Calculated properties

1. intermetallic Fe2Ni5Pd5 (Pmm2), Pmm2 order with 38% unlike pairs: PET-OMat-S (machine-learned potential) ΔE relative to the Pmmm ordered structure (67% unlike pairs) 8.548 meV per atom